Simulation summary

HSE06-D3(BJ)//r²SCAN+rVV10 gives the etch step CF3I(g) → CF2 (on 1 Ga) + F (on 1 Ga) + I (on 1 P) (CF3I breaking its C-I bond) on clean GaP(110) slab (A = 1.25 nm² per surface cell) (remark: not checked against measurements) an E(TS) − E(adsorbed state) of 1.55 eV, a saddle-point energy relative to the separated reactants of 0.80 eV, a reverse barrier of 1.25 eV and an effective activation energy Ea,eff (largest uphill climb from any state to a later one) of 1.55 eV.
r²SCAN with half a core hole predicts that an O atom (neighbours Zn at 1.90 Å (which has 4 O), In at 2.07 Å (5 O), In at 2.11 Å (5 O); 2.89 Å from the defect) at an O vacancy (charge +2; the missing O was bonded to 3 In and 1 Zn; nearest metals Zn at 2.1 Å, In at 2.5 Å, In at 2.6 Å, In at 2.8 Å and Zn at 3.1 Å) in amorphous oxide with a metal composition of In:Ga:Zn = 5:1:3 (broadening width 1 eV, energies corrected to reproduce the experimental peak in ZnO) (remark: not checked against measurements; a learned potential made the glass; includes a lasting rearrangement of the glass) has an oxygen K-edge photoabsorption cross section at peak 1 of 4 of 0.60 Mb, an oxygen K-edge photoabsorption cross section at peak 2 of 4 of 0.94 Mb, a peak absorption cross section σ_peak at the oxygen K edge (3rd peak out of 4) of 0.75 Mb and an O K-edge XAS peak cross-section (peak 4 of 4) of 0.59 Mb.
DFT-PBEsol predicts that the P21/c monoclinic phase of HfO2 with Mg dopants on 6.25% of cation sites and Nb co-dopants on 12.5% (zero stress, one Hf26Nb4Mg2O64 special quasirandom structure (SQS)) has an εr^S (static, mean) of 19.7, a smallest principal component of the clamped static dielectric tensor of 16.1, a middle principal static relative permittivity at fixed strain of 20.4 and a maximum principal static dielectric constant, strain-clamped of 22.6.
DFT-r2SCAN gives an O atom (neighbours Zn at 1.94 Å (which has 4 O), Zn at 1.95 Å (4 O), In at 2.01 Å (5 O); 2.44 Å from the defect) at an O vacancy holding two H (charge 0; as two H on metals; the missing O was bonded to 1 In and 2 Zn; nearest metals Zn at 2.0 Å, In at 2.1 Å, Zn at 2.3 Å, In at 3.4 Å and In at 3.4 Å) in a-InZnO (In:Zn = 2:1) (remark: such values missed their lab check; a learned potential made the glass) an electric quadrupole coupling constant C_Q of the O-17 nucleus of 5.34 MHz and a η (EFG) of 0.52.
B2GP-PLYP-D3(BJ)//ωB97X-D3(BJ) gives gaseous IrCp(CO)(NCMe) (name: (acetonitrile)(carbonyl)(cyclopentadienyl)iridium) (remark: not checked against measurements) a vertical IP of 7.49 eV, an AIE (cation rearranges) of 6.28 eV and an anion VDE of 2.42 eV.
PBEsol on HSE06 geometries gives a substitutional Mn impurity at the Ga site adjacent to a substitutional Ca impurity at the Ga site in wurtzite gallium nitride (charge +1, spin 1, about Cs symmetry, nucleus: N with 1 Mn at 1.82 Å and 3 Ga at 2.02 to 2.03 Å, 1.82 Å from the atom with the most spin, mean of 2 alike) an isotropic ¹⁴N hfcc of -1.49 MHz, an axial part b of the ¹⁴N hyperfine interaction (A∥ = a_iso + 2b) of -1.23 MHz, an e²Qq/h (¹⁴N) of 0.67 MHz and a spin-up minus spin-down electron count in the atom's Voronoi cell of 0.018 electrons.
DD-r²SCAN gives a substitutional Sn impurity at the Si site adjacent to a substitutional P impurity at the Si site in low quartz (silica) (μ_tot(q = 0) = 1 μB, μ_tot(q = -1) = 0 μB, q = 0 in a metastable atomic configuration) (remark: one vibration describes it poorly; such values missed their lab check) a Huang-Rhys parameter for charge state 0, from the relaxed geometry of charge state -1 of 57, an effective harmonic phonon energy of the q = 0 potential energy curve in the 0/-1 configuration coordinate diagram of 27 meV, a Huang-Rhys parameter for charge state -1, from the relaxed geometry of charge state 0 of 65, an effective harmonic phonon energy of the q = -1 potential energy curve in the 0/-1 configuration coordinate diagram of 26 meV, a PL FWHM (0 K, electron capture, initial charge 0) of 0.53 eV and a PL FWHM (0 K, hole capture, initial charge -1) of 0.53 eV.
optB88-vdW//rev-vdW-DF2 predicts that the reaction Al(N(CH3)2)(iPr-amd)* → Al(iPr-amd)* + N(CH3)2* on Al/Cu-terminated η2-CuAl(001) (axes b < c < a) (iPr-amd: N,N'-diisopropylacetamidinate) (remark: this method puts whole depositions too far uphill) has a ΔE_rxn (species adsorbed separately) of 0.46 eV.
RPBE//rev-vdW-DF2 predicts that the Langmuir–Hinshelwood step BH3* + F* → BH2* + HF* on the (0001) surface of Ru precovered with 11.8 F per nm² (lateral cell area: 1.02 nm²) (remark: an adsorbed state may be short-lived; only an estimate, as no saddle converged) has a reverse activation barrier from the separately adsorbed products of 2.88 eV.
PBEsol ΔSCF on r²SCAN+rVV10 geometries predicts that an F atom (bonded to W, and to Hf of the surface; one of 3 alike) of intact adsorbed WF6 on amorphous HfO2 surface at a coverage of 6.7 F atoms per nm² (coverage = 0.84/nm2) (remark: not checked against measurements; one small patch, and a learned potential made the glass; the surface is metastable, as it has a lower form; a bond of the surface opens) has a F 1s core-level shift (CLS) from the line of F bound to W in gas-phase WF6 of -2.46 eV.
PBE0-D3(BJ)/SMD//B3LYP-D4 gives aqueous-phase scission of the zirconium–oxygen bond in Zr(OH)3-OZr(OH)3 (a molecular model for ZrO2) by the OH⁻ ion (4 extra explicit H2O, [etchant] = 1 M, hydrolysis pathway) (remark: this method missed its lab check; includes the metal's uptake of water; the metal may hold too few waters; forms with a further bridge, which can be much lower, were left out) a ΔG of the reactant complex vs. separated reactants (25 °C) of -88.2 kJ mol⁻¹, a Gibbs free energy of activation for Zr–O bond cleavage at 25 °C relative to the separated reactants of -51.4 kJ mol⁻¹ and a relative free energy of the product complex (PC) at 25 °C, with the sum of the isolated reactants set to zero of -75.5 kJ mol⁻¹.
ωB97M-V/SMD//B3LYP-D4 predicts that the aqueous reaction of HF with Ti(OH)3-NHTi(OH)3 (a model cluster for the oxidised surface of titanium nitride) that breaks the Ti–N bond (3 added explicit waters, c(etchant) = 1 mol/L, via initial addition of the new group to the metal) (remark: this method missed its lab check; no saddle was found, so a constrained structure stands in for it; includes the metal's uptake of water; the metal may hold too few waters; forms with a further bridge, which can be much lower, were left out) has an electronic energy of TS2 (Ti-N bond cleavage) relative to the separated reactants of -112.3 kJ mol⁻¹.